Simulation summary

Compound  Space group  Functional  Remark  Formation energy per atom [eV/atom]
Rb5AgO2Te  P4/mmm  r2SCAN-L  -  -1.10
Hf2Cu2GaSiAs2  P-4m2  r2SCAN+SOC  -  -0.55
NaSrSb  P63/mmc  r2SCAN  -  -0.95
HfZrTaSe6  Cm  rVV10  -  -1.08
Ga2Sc3N5  C2/m  PBEsol  -  -1.28
Y3TiCo8  R3m  r2SCAN  doubtful  -0.12
Li2MgCl4  Cmmm  r2SCAN  -  -2.11
Zr2GeC MAX phase  P63/mmc  BEEF-vdW  -  -0.84
CdIn2SnAs3P  Cc  PBEsol  -  -0.12
Fe6BGe2  P-62m  PBEsol  -  -0.23
CuTiF6  P-31c  r2SCAN  -  -2.94
MgInH5  Immm  AM05  doubtful: it includes the strain energy of another functional's geometry  0.20